DFT results

gas-phase dissociative electron attachment e⁻ + phenol → OPh⁻ + H; r²SCAN-D4//ωB97X-D3(BJ) (remark: not checked against measurements); Eth (thermochemical, 0 K): 1.34 eV
gas-phase dissociative electron attachment e⁻ + SbH2(OiPr) → SbH(OiPr) + H⁻; r²SCAN-D4//ωB97X-D3(BJ) (remark: not checked against measurements); Eth (thermochemical, 0 K): 1.94 eV
gas-phase ion-pair formation e⁻ + GaMe(NH2) → GaMe⁺ + NH2⁻ + e⁻; ωB97M-V//ωB97X-D3(BJ) (remark: not checked against measurements); Eth (thermochemical, 0 K): 9.20 eV
gas-phase DI channel e⁻ + Si(SiH3)Cl → 2e⁻ + Si(SiH3)⁺ + Cl; ωB97M-V//ωB97X-D3(BJ) (remark: not checked against measurements); Eth (thermochemical, 0 K): 11.89 eV
dipolar dissociation (DD) channel e⁻ + GeClBr → Cl⁻ + [GeBr]⁺ + e⁻ (gas phase); CCSD(T)//ωB97X-D3(BJ) (remark: not checked against measurements); Eth (thermochemical, 0 K): 7.75 eV
dissociative electron capture by gaseous AsHBr2 to give AsBr2 + H⁻; B2GP-PLYP-D3(BJ)//ωB97X-D3(BJ) (remark: not checked against measurements); Eth (thermochemical, 0 K): 2.14 eV
gas-phase dissociative ionization e⁻ + GeEt3 → GeEt2⁺ + C2H5 + 2 e⁻; PBE0-D3(BJ)//ωB97X-D3(BJ) (remark: not checked against measurements); Eth (thermochemical, 0 K): 9.39 eV
gas-phase dissociative ionization e⁻ + Nb(NtBu)Cl3 → Nb(NtBu)Cl2 + Cl⁺ + 2 e⁻; B2GP-PLYP-D3(BJ)//ωB97X-D3(BJ) (remark: not checked against measurements); Eth (thermochemical, 0 K): 17.59 eV
gas-phase dissociative ionization e⁻ + MoCl3(NMe2) → MoCl2(NMe2)⁺ + Cl + 2 e⁻; ωB97M-V//ωB97X-D3(BJ) (remark: not checked against measurements); Eth (thermochemical, 0 K): 11.11 eV
gas-phase DI channel e⁻ + MoO(OH)2 → 2e⁻ + Mo(OH)2⁺ + O; ωB97M-V//ωB97X-D3(BJ) (remark: not checked against measurements; a ground state's spin is unsure); Eth (thermochemical, 0 K): 13.69 eV
dipolar dissociation (DD) channel e⁻ + Zr(NH2)4 → [NH2]⁻ + [Zr(NH2)3]⁺ + e⁻ (gas phase); ωB97M-V//ωB97X-D3(BJ) (remark: not checked against measurements); Eth (thermochemical, 0 K): 9.32 eV
gas-phase dissociative ionization e⁻ + AlMe2(nBu) → AlMe(nBu)⁺ + CH3 + 2 e⁻; B2GP-PLYP-D3(BJ)//ωB97X-D3(BJ) (remark: not checked against measurements); Eth (thermochemical, 0 K): 9.09 eV
gas-phase dissociative electron attachment e⁻ + Rh(Me-amd)(CO)2 → Rh(CO)2 + Me-amd⁻, Me-amd: N,N'-dimethylacetamidinato; r²SCAN-D4//ωB97X-D3(BJ) (remark: not checked against measurements); Eth (thermochemical, 0 K): 2.25 eV
gas-phase ion-pair formation e⁻ + Si(nBu)F2 → SiF2⁻ + nBu⁺ (rearranged) + e⁻; PBE0-D3(BJ)//ωB97X-D3(BJ) (remark: not checked against measurements); Eth (thermochemical, 0 K): 8.37 eV
dissociative attachment process e + PCl2(SH) → Cl + PCl(SH)⁻ in the gas phase; CCSD(T)//ωB97X-D3(BJ) (remark: not checked against measurements); Eth (thermochemical, 0 K): 1.43 eV
dissociative electron capture by gaseous OsH3 to give OsH2 + H⁻; CCSD(T)//ωB97X-D3(BJ) (remark: not checked against measurements); Eth (thermochemical, 0 K): 2.27 eV